First-principles data

Crystal & Space group & Method & Theoretical blueshift of the absorption onset from the bandgap [eV] & Direct absorption edge (α = 10 μm⁻¹) [eV] & Direct-transition absorption coefficient α(589 nm) [per μm] & Ideal solar cell efficiency for a 0.5 μm thick absorber with direct absorption only [%] \\
\hline
Zn7P10 & Fdd2 & r²SCAN shifted to the HSE06 gap & 0.32 & 2.71 & 0.00 & 12.8 \\
tetragonal AgBr₄K₂ & P4/mmm & r²SCAN+rVV10 shifted to the HSE06 gap & 0.08 & 1.24 & 0.17 & 25.3 \\
RbK2OI & P4/mmm & r²SCAN+rVV10 shifted to the HSE06 gap & 0.20 & 4.64 & 0.51 & 16.6 \\
orthorhombic Co₂FO₃ & Cmce & r²SCAN+U shifted to the HSE06 gap & 0.59 & 1.57 & 21 & 16.5 \\